First-principles data

Rb2TlInI4 in No. 10, Te at the I position (next to 2 In, 3 Rb and 1 Tl), 1 of 16 replaced by r²SCAN+rVV10 (remark: doubtful: it includes the strain energy of another functional's geometry) -> substitutional energy 1.96 eV
AsTe2 in No. 12, Cl at the Te position (3-fold site), 1 of 24 replaced by optPBE-vdW -> substitutional energy -1.15 eV
Y2C3N6 in No. 12, Ag at the Y position, 1 of 6 replaced by AM05 (remark: doubtful: it includes the strain energy of another functional's geometry) -> substitutional energy 9.28 eV
MgSeO4 in Pnma, H substituting for O (site 3 of 3), 1 in 32 by PBEsol -> substitutional energy 3.27 eV
MgHg3Se2Te2 in Pmm2, Sb substituting for Se (next to 4 Hg), 1 in 8 by r²SCAN+D4+SOC (remark: doubtful: it includes the strain energy of another functional's geometry) -> substitutional energy 1.12 eV
trirutile Ta2VO6, Sb at the Ta position, 1 of 8 replaced by PBEsol (remark: not the ground state) -> substitutional energy 4.31 eV
CsCl-type ruthenium monosilicide in No. 221, Cu at the Si position, 1 of 16 replaced by PBEsol (remark: doubtful) -> substitutional energy 1.24 eV
2H-niobium(IV) selenide, Ga at the Nb position, 1 of 8 replaced by LDA (remark: doubtful: it includes the strain energy of another functional's geometry) -> substitutional energy 2.68 eV
tritin tetraoxide in No. 14, Na at the Sn position (3-fold site), 1 of 12 replaced by HSE06 (remark: doubtful: it includes the strain energy of another functional's geometry) -> substitutional energy 1.20 eV
WPt2 in Immm, In substituting for W, 1 in 9 by r²SCAN -> substitutional energy 0.41 eV
MgAl6HfN8 in No. 12, S at the N position (site 2 of 4), 1 of 16 replaced by r²SCAN (remark: doubtful) -> substitutional energy 4.06 eV
Zr7Te in No. 225, Cl at the Te position, 1 of 4 replaced by PET-MAD-S 1.6 (machine-learned potential) -> substitutional energy 0.94 eV
Cd2Zn2SeTe3 in No. 156, Bi at the Te position (site 2 of 3), 1 of 12 replaced by PET-OMat-S (machine-learned potential) -> substitutional energy 1.75 eV
LaPt4CuGa2 in No. 166, Si at the Ga position, 1 of 8 replaced by MS-PBEl (remark: doubtful: it includes the strain energy of another functional's geometry) -> substitutional energy -0.13 eV
RbZn4P3 in No. 166, Te at the P position (4-fold site), 1 of 12 replaced by vdW-DF-cx (remark: doubtful: it includes the strain energy of another functional's geometry) -> substitutional energy 0.12 eV
TaSiC2 in No. 115, Nb at the Ta position, 1 of 8 replaced by PBEsol -> substitutional energy 0.18 eV